Ca2Ir2Si2B (C2/m) was studied in DFT (r2SCAN), where its formation energy per atom equals -0.87 eV per atom.
LaAu3Si2 (P6/mmm) was studied in DFT (r2SCAN), where its formation energy per atom equals -0.35 eV per atom.
La4Bi2Te (I4/mmm) was studied in r²SCAN+rVV10, where its formation energy per atom equals -1.30 eV per atom.
Na3BiMg2O6 (C2/m) was studied in r²SCAN+rVV10, where its formation energy per atom equals -2.07 eV per atom.